First-principles data

## LiRh₂Bi (space group Fm-3m)
DFT (r2SCAN) results
net magnetization: 0.00 μB per atom

## Fe₅₃Au (space group R32)
DFT (r2SCAN) results
net magnetization: 2.72 μB per atom

## ScMoO₄ (space group Pbcn)
r2SCAN0 results
net magnetization: 0.00 μB per atom

## NaGeSbTe3 (space group P3m1)
r2SCAN+rVV10 results
net magnetization: 0.00 μB per atom

## ScMg₂Ni (space group Cmcm)
DFT (r2SCAN) results
net magnetization: 0.00 μB per atom

## orthorhombic molybdenum digermanide
DFT-PBEsol results
net magnetization: 0.00 μB per atom

## Ca₂MgAg₃ (space group P2₁/m)
DFT (r2SCAN) results
net magnetization: 0.00 μB per atom

## Cu₄MnTe₄ (space group P-3m1)
DFT (r2SCAN) results
remark: the magnetic order is undecided
net magnetization: 0.00 μB per atom

## Eu₄In₂N (space group I4₁/amd)
DFT (r2SCAN) results
net magnetization: 0.00 μB per atom

## Sc₂RhIn (space group Fm-3m)
DFT (r2SCAN) results
net magnetization: 0.00 μB per atom

## La₂PtCu (space group Pmc2₁)
DFT (r2SCAN) results
net magnetization: 0.00 μB per atom

## RbCu2(SO4)2(OH)·H2O (space group Cm)
DFT (r2SCAN) results
net magnetization: 0.00 μB per atom